Compound; Space group; System; Theory; Remark; Result; observed
cubic TmMg(100)/rhombohedral Sb(0001) interface; -; -; r²SCAN+rVV10; -; "work of separation 2.43 J/m²; shortest distance across 2.88 Å; contact potential -1.12 eV"; -
trigonal SnSe₂(0001)/orthorhombic SiS₂(110) stack; -; -; r²SCAN+rVV10 with HSE06 band edges; -; "valence offset (film less substrate) 0.467 eV; conduction offset (film less substrate) -2.14 eV"; -
lanthanum zirconium oxide pyrochlore; -; -; r2SCAN; -; "density 6.01 g/cm³; energy above competing phases -57 meV/atom; cohesive energy 7.36 eV/atom"; density = 6.07 g/cm³ (pyrochlore, single crystal, X-ray density, X-ray diffraction)
trigonal Sb₂Te(0001)/tetragonal TeO₂(101) interface; -; -; r²SCAN+rVV10; this method failed a lab check: work of separation; work of separation 0.239 J/m²; -
cubic Pd(110)/tetragonal ZnSnP₂(110) interface; -; -; r²SCAN+rVV10; this method failed a lab check: work of separation; work of separation 3.48 J/m²; -
orthorhombic Cu₃Al(100)/rhombohedral BaTiO₃(112̄0) interface; -; -; r²SCAN+rVV10; this method failed a lab check: work of separation; work of separation 1.02 J/m²; -
Pm-3m HoHg(100) on Immm K2PtS2(001); -; -; r²SCAN+rVV10 with HSE06 band edges; "this method failed a lab check: a barrier's change between two metals on one substrate; 4f levels left out"; "electron barrier 0.409 eV; hole barrier 2.00 eV"; -
orthorhombic Rb₂S₃(010)/hexagonal GaN(112̄0) stack; -; -; r²SCAN+rVV10 with HSE06 band edges; -; "valence offset (film less substrate) 0.336 eV; conduction offset (film less substrate) -0.468 eV"; -
Bi₃Co/a-ZrO₂ interface; -; -; r2SCAN; "a learned potential made the glass; this method failed a lab check: effective work function on HfO₂"; effective work function 4.42 eV; -
HfS₂/MoTe₂ van der Waals heterostructure; -; -; r²SCAN+rVV10; -; "binding energy 15.7 meV/Å²; spacing 3.59 Å; interface dipole 0.157 eV"; -
I4/mmm Ba4Sb2O(001) on Fd-3m C(100), fit 2; -; -; r²SCAN+rVV10; -; "work of separation 0.711 J/m²; shortest distance across 2.86 Å; interface dipole -1.26 eV"; -
Cmcm TlI(001) on Fddd Sc2Se3(001); -; -; r²SCAN+rVV10; -; "work of separation 0.563 J/m²; shortest distance across 2.93 Å; interface dipole -0.437 eV"; -
cubic NaH(100)/hexagonal CdSe(101̄0) interface; -; -; r²SCAN+rVV10; -; "work of separation 0.488 J/m²; shortest distance across 1.90 Å; interface dipole -2.40 eV"; -
cubic Ba₃SnO(111)/hexagonal BN(0001) interface; -; -; r²SCAN+rVV10; this method failed a lab check: work of separation; work of separation 0.595 J/m²; -
Fm-3m Ag(111) on P6322 BaAl2O4(0001); -; -; r²SCAN+rVV10; this method failed a lab check: work of separation; work of separation 0.992 J/m²; -
I-42d AgGaTe2(110) on C2/m AlNbO4(20-1), fit 3; -; -; r²SCAN+rVV10; -; "work of separation 0.304 J/m²; shortest distance across 1.95 Å; interface dipole 0.127 eV"; -
Fd-3m LaPt2(111) on R-3m Pt2Te3(0001); -; -; r²SCAN+rVV10; -; "work of separation 1.58 J/m²; shortest distance across 2.50 Å; contact potential -0.664 eV"; -
β-Al₀.₂₅In₀.₅Ga₁.₂₅O₃/β-Ga₁.₇₅Al₀.₂₅O₃ on β-Al₀.₇₅In₀.₅Ga₀.₇₅O₃(010); -; -; a dielectric-dependent hybrid+SOC; -; "electron barrier from the first layer into the second 0.428 eV; calculated first layer's gap 4.56 eV; calculated second layer's gap 5.06 eV"; -
FeNi₄Zn₃; P4/mmm; (104) slab; r2SCAN; -; work function 4.87 eV; -
cubic BeSe(110)/rhombohedral Sb₂Te₃(0001) stack; -; -; r²SCAN+rVV10 with HSE06 band edges; -; "valence offset (film less substrate) -1.66 eV; conduction offset (film less substrate) 1.46 eV"; -
rhombohedral PtCoO₂(0001)/TiO₂(101) (I4₁/amd) interface; -; -; r²SCAN+rVV10; -; "shortest distance across 1.95 Å; interface dipole -0.415 eV"; -
orthorhombic Ba₂ZnSb₂(010)/hexagonal CdSe(112̄0) stack; -; -; r²SCAN+rVV10 with HSE06 band edges; -; "valence offset (film less substrate) 0.601 eV; conduction offset (film less substrate) -0.241 eV"; -
monoclinic Sb₂AsS₂(201̄)/cubic GaAs(110) stack; -; -; r²SCAN+rVV10 with HSE06 band edges; -; "valence offset (film less substrate) 0.949 eV; conduction offset (film less substrate) 0.250 eV"; -
BeHf on amorphous ZrO2; -; -; r2SCAN; "a learned potential made the glass; this method failed a lab check: effective work function on HfO₂"; effective work function 3.74 eV; -